Simulation summary

bare Cu(111), reaction Ru(tmm)(CO)3 → Ru(tmm)(CO)2* + CO* (Ru(tmm)(CO)3 = tricarbonyl(trimethylenemethane)ruthenium) at a full inhibitor layer of butylamine (bound by BuNH2 → C4H10N* + ½ H2; 6.1 per nm²), 1.48 nm² cell, gas at 10 Pa
functional: transition-state theory on rev-vdW-DF2//r2SCAN+rVV10
remark: not checked against measurements; a surface atom is drawn up, over an unknown barrier; from a constrained structure, not a true saddle; the final products' energy is unknown; with estimated vibrations
log10 of the net rate per site in s⁻¹, ignoring competing reactions (150 °C): -57.2
log10 of the net rate per site in s⁻¹, ignoring competing reactions (250 °C): -46.5
log10 of the net rate per site in s⁻¹, ignoring competing reactions (350 °C): -39.1

Mo(110) + (2×1)-O(3-fold hollow) at θ = 1/2, reaction [C4H9S]* + Hf(NMe2)4 → NMe2* + [C4H9S]Hf(NMe2)3 (Hf(NMe2)4 = tetrakis(dimethylamido)hafnium) at a full inhibitor layer of butanethiol (bound by BuSH → C4H9S* + ½ H2; 5.0 per nm²), 1.82 nm² cell, gas at 10 Pa
functional: transition-state theory on r2SCAN+rVV10
remark: not checked against measurements; from a constrained structure, not a true saddle; the final products' energy is unknown; with estimated vibrations
log10 of the net rate per site in s⁻¹, ignoring competing reactions (150 °C): -44.5
log10 of the net rate per site in s⁻¹, ignoring competing reactions (250 °C): -37.4
log10 of the net rate per site in s⁻¹, ignoring competing reactions (350 °C): -32.6

Si(100)-(2×1), with one H on each dimer atom, carrying the product of Si-H* + MoO2Cl2 → Si-MoO2Cl* + HCl (with one of its O inserted into a bond of the surface), reaction MoOCl(μ-O)* + H2 → MoHCl(OH)(μ-O)*, 1.18 nm² cell, gas at 10 Pa
functional: transition-state theory on optB88-vdW//r2SCAN+rVV10
remark: not checked against measurements; a barrierless path may exist; a spin crossing wasn't calculated; its electronic state is in doubt; the path was followed in a higher electronic state; the precursor's own reaction is doubtful
Arrhenius activation energy of the reaction from the adsorbed state (250 °C): 1.18 eV
log10 of the rate constant of the reaction from the adsorbed state in s⁻¹ (250 °C): 1.8

clean (110) surface of tungsten, reaction Hf(NMe2)4 → C8H23HfN4* + H* (by C-H scission; Hf(NMe2)4 = tetrakis(dimethylamido)hafnium) at a full inhibitor layer of aniline (bound by aniline → C6H6N* + ½ H2; 2.7 per nm²), 1.48 nm² cell, gas at 10 Pa
functional: transition-state theory on r2SCAN+rVV10
remark: not checked against measurements; an unconfirmed saddle; assumes that the H is carried off; the inhibitors move aside, over an unknown barrier; with estimated vibrations
log10 of the net rate per site in s⁻¹, ignoring competing reactions (150 °C): -5.7
log10 of the net rate per site in s⁻¹, ignoring competing reactions (250 °C): -6.0
log10 of the net rate per site in s⁻¹, ignoring competing reactions (350 °C): -6.1

OH-terminated amorphous SiO2 (4.1 OH nm⁻²), reaction C10H23OSi* + H* → C10H24OSi at a full inhibitor layer of (dimethylamino)dimethyl(octyl)silane (bound by SiMe2(nOct)(NMe2) + H* → SiC10H23* + C2H7N; 2.8 per nm²), 1.45 nm² cell
functional: rev-vdW-DF2//r2SCAN+rVV10
remark: r2SCAN+rVV10 missed its lab check on layers' densities and losses; one patch of a glass that a learned potential made; the slab has a lower form
reaction energy (to the adsorbed products): 1.70 eV
reaction energy (to the separated products): 2.84 eV
desorption energy of the gaseous product: 1.14 eV

bare Ru(0001), reaction C2F3O2* + H2 → CF3COOH + H* at a full inhibitor layer of CF3COOH (bound by CF3COOH → C2O2F3* + ½ H2; 6.3 per nm²), 1.57 nm² cell
functional: rev-vdW-DF2//r2SCAN+rVV10
remark: r2SCAN+rVV10 missed its lab check on layers' densities and losses
activation barrier (from the adsorbed state): 0.88 eV
transition-state energy (relative to the separated reactants): 0.42 eV
reaction energy (from the separated reactants to the adsorbed products): -0.15 eV
reaction energy (from the separated reactants to the separated products): -0.09 eV
desorption energy of the gaseous product: 0.06 eV

OH-terminated amorphous HfO2 (6.7 OH nm⁻²), reaction [C6H4N3]* + Hf(NMe2)4 → NMe2* + [C6H4N3]Hf(NMe2)3* (Hf(NMe2)4 = tetrakis(dimethylamido)hafnium) at a full inhibitor layer of benzotriazole (bound by benzotriazole + OH* → C6H4N3* + H2O; 4.2 per nm²), less one molecule per cell,, 1.19 nm² cell
functional: HSE06-D3(BJ)//r2SCAN+rVV10
remark: not checked against measurements; in the adsorbed product the ligand only bridges to the surface; one patch of a glass that a learned potential made
reaction energy (from the separated reactants to the adsorbed products): -1.02 eV

amorphous Si3N4 with 4.3 NH2 and 4.3 NH per nm², reaction N-[C6H12BO2]* + HfCl4 → N-HfCl3* + [C6H12BO2]Cl at a full inhibitor layer of pinacolborane (bound by HBpin + H* → BC6H12O2* + H2; 1.7 per nm²), less one molecule per cell,, 1.16 nm² cell, gas at 10 Pa
functional: transition-state theory on r2SCAN+rVV10
remark: not checked against measurements; its edge-sharing tetrahedra may be unusually reactive; one patch of a glass that a learned potential made; the slab has a lower form; with estimated vibrations
log10 of the net rate per site in s⁻¹, ignoring competing reactions (150 °C): -15.5
log10 of the net rate per site in s⁻¹, ignoring competing reactions (250 °C): -10.1
log10 of the net rate per site in s⁻¹, ignoring competing reactions (350 °C): -6.3